Calculated properties

Cu4Y3Si4 (C2/m) by WC → density of states within about 0.4 eV of the Fermi energy 0.249 states/eV per atom